Computed values

HfTe6TiZr (space group #146) by rVV10 → volume 30 Å³ per atom
O12Pb5Sn3 (space group #1), ε_biax = -0.5% in the (001) plane by MACE-MPA-0 (machine-learned potential) → volume 15 Å³ per atom
ordered Y2Hf0.5Zr0.5P3 (space group #65) by vdW-DF2 → volume 22 Å³ per atom
ordered Cd0.25Hg0.5Zn0.25Te0.25S0.75 (space group #38) by DFT-r2SCAN → formation energy -0.5 eV per atom
MgBe2F6 (space group P-31m) by DFT (LDA) → calculated band gap 8.2 eV
Rb4Ta3NbO12 (space group Im-3m) by vdW-DF2 (remark: doubtful) → hole mass (harmonic mean over directions) 1.597 m_e
Pb2Sb2O7 (space group C2/m), on the lattice of Ca2Sb2O7 by DFT-PBEsol (remark: without LO-TO splitting) → highest zone-center phonon 861 cm⁻¹
SSeSn (space group #9) by MS1 → formation energy -0.3 eV per atom